Simulation summary

Calculations on Sc2SbS (R-3m) with DFT-r2SCAN yield a spin polarisation of the current, negative for the minority spin of 0.00 %, a lowest plasma frequency of any direction of 3.04 eV, a highest plasma frequency of any direction of 4.23 eV, a resistivity times mean free path of 17.2 10⁻¹⁶ Ω m², a resistivity times mean free path, along the best axis of 14.5 10⁻¹⁶ Ω m² and a resistivity times mean free path, along the worst axis of 27.1 10⁻¹⁶ Ω m².
Calculations on Hf4CaSe8 (R-3m) with DFT-r2SCAN yield a spin polarisation of the current, negative for the minority spin of 0.00 %, a lowest plasma frequency of any direction of 1.23 eV, a highest plasma frequency of any direction of 3.69 eV, a resistivity times mean free path of 29.0 10⁻¹⁶ Ω m², a resistivity times mean free path, along the best axis of 20.6 10⁻¹⁶ Ω m² and a resistivity times mean free path, along the worst axis of 162.7 10⁻¹⁶ Ω m².
With r²SCAN+rVV10, we obtain for GaRh4Ge3 (R3) a spin polarisation of the current, negative for the minority spin of 0.00 %, a root-mean-square Fermi velocity of 2.79 10⁵ m/s, a lowest plasma frequency of any direction of 2.98 eV, a resistivity times mean free path of 16.1 10⁻¹⁶ Ω m², a resistivity times mean free path, along the best axis of 15.7 10⁻¹⁶ Ω m² and a resistivity times mean free path, along the worst axis of 16.4 10⁻¹⁶ Ω m².
With r²SCAN+rVV10, we obtain for Bi2SnSr2 (Immm) a spin polarisation of the current, negative for the minority spin of 0.00 %, a root-mean-square Fermi velocity of 7.45 10⁵ m/s, a lowest plasma frequency of any direction of 1.97 eV, a resistivity times mean free path of 25.2 10⁻¹⁶ Ω m², a resistivity times mean free path, along the best axis of 16.4 10⁻¹⁶ Ω m² and a resistivity times mean free path, along the worst axis of 72.4 10⁻¹⁶ Ω m².
With DFT-r2SCAN, we obtain for TaTi2Ge2 (P4/mbm) a spin polarisation of the current, negative for the minority spin of 0.00 %, a lowest plasma frequency of any direction of 3.07 eV, a highest plasma frequency of any direction of 3.81 eV, a resistivity times mean free path of 18.4 10⁻¹⁶ Ω m², a resistivity times mean free path, along the best axis of 13.3 10⁻¹⁶ Ω m² and a resistivity times mean free path, along the worst axis of 22.6 10⁻¹⁶ Ω m².
Calculations on InPt5P (P4/mmm) with DFT-r2SCAN yield a spin polarisation of the current, negative for the minority spin of 0.00 %, a lowest plasma frequency of any direction of 3.24 eV, a highest plasma frequency of any direction of 3.90 eV, a resistivity times mean free path of 29.1 10⁻¹⁶ Ω m², a resistivity times mean free path, along the best axis of 22.3 10⁻¹⁶ Ω m² and a resistivity times mean free path, along the worst axis of 34.3 10⁻¹⁶ Ω m².
With DFT-r2SCAN, we obtain for Ta3GeC2 (P63/mmc) a spin polarisation of the current, negative for the minority spin of 0.00 %, a lowest plasma frequency of any direction of 4.60 eV, a highest plasma frequency of any direction of 4.84 eV, a resistivity times mean free path of 13.2 10⁻¹⁶ Ω m², a resistivity times mean free path, along the best axis of 12.4 10⁻¹⁶ Ω m² and a resistivity times mean free path, along the worst axis of 15.1 10⁻¹⁶ Ω m².
With DFT-r2SCAN, we obtain for HfY3N4 (Cmmm) a spin polarisation of the current, negative for the minority spin of 0.00 %, a lowest plasma frequency of any direction of 4.74 eV, a highest plasma frequency of any direction of 5.01 eV, a resistivity times mean free path of 19.0 10⁻¹⁶ Ω m², a resistivity times mean free path, along the best axis of 18.3 10⁻¹⁶ Ω m² and a resistivity times mean free path, along the worst axis of 20.4 10⁻¹⁶ Ω m².
Calculations on La4Sb3S (P2/c) with r²SCAN+rVV10 yield a spin polarisation of the current, negative for the minority spin of 0.00 %, a root-mean-square Fermi velocity of 6.29 10⁵ m/s, a lowest plasma frequency of any direction of 2.93 eV, a resistivity times mean free path of 34.0 10⁻¹⁶ Ω m², a resistivity times mean free path, along the best axis of 31.5 10⁻¹⁶ Ω m² and a resistivity times mean free path, along the worst axis of 35.6 10⁻¹⁶ Ω m².
Calculations on Ni3Mg2Si Laves phase with DFT-r2SCAN yield a spin polarisation of the current, negative for the minority spin of 0.00 %, a lowest plasma frequency of any direction of 2.69 eV, a highest plasma frequency of any direction of 5.21 eV, a resistivity times mean free path of 16.4 10⁻¹⁶ Ω m², a resistivity times mean free path, along the best axis of 9.1 10⁻¹⁶ Ω m² and a resistivity times mean free path, along the worst axis of 27.5 10⁻¹⁶ Ω m².
Calculations on CdTi4C3 (P63/mmc) with DFT-r2SCAN yield a spin polarisation of the current, negative for the minority spin of 0.00 %, a lowest plasma frequency of any direction of 1.64 eV, a highest plasma frequency of any direction of 3.77 eV, a resistivity times mean free path of 22.2 10⁻¹⁶ Ω m², a resistivity times mean free path, along the best axis of 16.9 10⁻¹⁶ Ω m² and a resistivity times mean free path, along the worst axis of 60.8 10⁻¹⁶ Ω m².
With DFT-r2SCAN, we obtain for half-Heusler PdMgSb a spin polarisation of the current, negative for the minority spin of 0.00 %, a lowest plasma frequency of any direction of 6.33 eV, a highest plasma frequency of any direction of 6.33 eV, a resistivity times mean free path of 11.4 10⁻¹⁶ Ω m², a resistivity times mean free path, along the best axis of 11.4 10⁻¹⁶ Ω m² and a resistivity times mean free path, along the worst axis of 11.4 10⁻¹⁶ Ω m².